DFT results

According to DFT-LDA, Rb2K2ZnP2 (R-3m) (+2.4% uniaxial strain along [1-100]) has a strain-induced change in total energy of 1.790 meV/atom and a uniaxial tensile stress (negative in compression) of 0.685 GPa.

According to LAK, MgNiC2O6 (R-3) has a magnetic moment of 0.2 μB/atom.

At the HSE06 hybrid DFT level, Hf2Te (C2/m) shows a density of states within about 0.4 eV of the Fermi energy of 0.480 states/eV per atom.

According to DFT (PBEsol), TiAu4 (#87) (-1.5% [110] uniaxial strain) has a mean atomic volume of 16 Å3/atom.